First-principles data

non-crystalline InGaZnO4 formed by cooling at 270 kelvin per picosecond, In atom (neighbours O at 2.00, 2.05 and 2.23 Å; nearest metal In at 3.07 Å; 2.52 Å from the defect) with the most spin in its sphere at an O vacancy holding one H (charge 0; as H on metal; the missing O was bonded to 1 In and 3 Zn; nearest metals Zn at 1.9 Å, Zn at 2.1 Å, Zn at 2.3 Å, In at 2.5 Å and Ga at 3.7 Å) | HSE06 on r²SCAN geometries (remark: not checked against measurements; a learned potential made the glass; the structure isn't a minimum in HSE06; this method's Ga and In couplings were 30 to 70% too small in two measured radicals; the isotropic part lacks core polarization; this form is never the stable one in HSE06) | ¹¹⁵In hyperfine tensor average (Axx + Ayy + Azz)/3: 5482 MHz | ¹¹⁵In A-tensor principal value (smallest by absolute value): 5372 MHz | ¹¹⁵In HFCC (intermediate-magnitude principal component): 5377 MHz | principal ¹¹⁵In hyperfine coupling constant of greatest magnitude: 5696 MHz